compound & symmetry & functional & remark & ⟨v$_{F}$⟩ [10⁵ m/s] \\
\hline
In$_{2}$AgSn intermetallic & P4/mmm & PBEsol & doubtful & 7.923 \\